monoclinic Al2Se5 (space group C2/m); rVV10; calculated minimum vertical band gap 1.397 eV